| crystal | space group | method | D(E_F) [per eV per atom] |
|---|---|---|---|
| NPtTi3 | Cmcm | r2SCAN | 0.65 |
| Ba3Nb16O23 | Cmmm | r2SCAN | 0.17 |